Simulation summary

r2SCAN on HSE06 geometries gives interstitial H next to interstitial H in MgO (Fm-3m) (charge -1, spin 1/2, about D2h symmetry, nucleus: Mg with 2 H at 1.76 Å and 4 O at 2.03 to 2.14 Å, 1.76 Å from the atom with the most spin, mean of 2 alike) (remark: this charge is never the stable one; the sign means little, as η is near 1) a ²⁵Mg nuclear quadrupole coupling constant of -6.11 MHz.